{"compound": "magnesium and zirconium co-doped AlN, hexagonal BN-like polymorph with planarity enforced, 16.7% and 16.7% of cation sites respectively", "system": "εxx = εyy = 0% referred to the wurtzite phase's (0001) plane, one SQS realization, Al32Mg8Zr8N48", "method": "PBEsol", "remark": "not checked against measurements", "a lattice parameter [Å]": 3.251, "lattice parameter c [Å]": 4.523}
{"compound": "BeTe", "space_group": "F-43m", "experiment": "a = 5.626 Å (sphalerite, 298 K)", "method": "PBEsol", "unit-cell parameter a [Å]": 5.612}
{"compound": "indium and yttrium co-doped AlN, hexagonal BN-like polymorph with planarity enforced, 12.5% and 12.5% of cation sites respectively", "system": "zero external stress, random alloy modelled by one Al36In6Y6N48 SQS", "method": "r²SCAN", "remark": "not checked against measurements", "a lattice parameter [Å]": 3.433, "lattice parameter c [Å]": 4.421}
{"compound": "Be-substituted rocksalt CaO (8 Be_Ca per 16-f.u. cell)", "system": "one quasirandom arrangement, vanishing stress tensor, sp. gr. P1, pseudocubic directions labeled so that a ≤ b ≤ c", "method": "PBEsol", "remark": "not checked against measurements; the rock-salt cell is probably only metastable; the rock-salt cell is partly reconstructed", "unit cell parameter a [Å]": 4.448, "cell length b [Å]": 4.523, "c [Å]": 4.707, "V/Z [Å3]": 23.64, "largest departure of a unit-cell angle from 90° [°]": 2.8}
{"compound": "polar orthorhombic (Pca21) Hf0.25Zr0.75O2 with Sr on 6.25% of the cation sites and compensating vacancies on 3.12% of the O sites", "system": "stress-free, one quasi-random Zr23Hf7Sr2O62 cell", "method": "r²SCAN", "remark": "not checked against measurements", "a lattice parameter [Å]": 5.301, "b-axis length [Å]": 5.068, "lattice parameter c [Å]": 5.140}
{"compound": "polar orthorhombic (space group No. 29) HfO2 with Mg on 3.12% of cation sites, compensating V_O on 1.56% and uncompensated V_O on 1.56% of O sites", "system": "zero external stress, random alloy modelled by one Hf31MgO62 SQS", "method": "PBEsol", "remark": "not checked against measurements", "a lattice parameter [Å]": 5.216, "b-axis length [Å]": 5.011, "lattice parameter c [Å]": 5.046}
{"compound": "AlN:Y (layered hexagonal, planarity enforced, 25% of all cation sites, alternate (0001) planes doped)", "system": "no applied stress or strain, modeled with an Al36Y12N48 cell", "method": "r²SCAN", "remark": "not checked against measurements", "a lattice parameter [Å]": 3.581, "lattice parameter c [Å]": 4.268}
{"compound": "ZnO (wurtzite), Na content 25% and In content 25% of cation sites", "system": "zero external stress, random alloy modelled by one Zn24Na12In12O48 SQS", "method": "PBEsol", "remark": "not checked against measurements", "a lattice parameter [Å]": 3.421, "lattice parameter c [Å]": 5.279}